Computed values

Calculations on Ni2 Pt7 (Fmmm, #69) with GGA-PBEsol yield a mean density of states in a window of roughly ±0.2 eV centred on E_F of 1.584 states/eV per atom, a DOS spin polarization near E_F of -38.07 %, a polycrystalline shear modulus in the Voigt-Reuss-Hill approximation of 90.98 GPa, a Young's modulus (Voigt–Reuss–Hill average) of 245.4 GPa, a largest local magnetic moment (spin contribution) of 0.765 μB and a VRH Poisson's ratio of 0.349.
Calculations on Cu1 Ga2 La1 Pt4 (C2/m, #12) with r²SCAN yield a calculated bandgap energy of 0.00 eV.
Calculations on RbCsO6 (Cmmm) with rSCAN yield a mean density of states in a window of roughly ±0.2 eV centred on E_F of 1.534 states/eV per atom.
Calculations on α-carbon tetrafluoride (C2/c, #15) with r2SCAN+D3(BJ) yield a CBM effective mass of 0.67 m_0.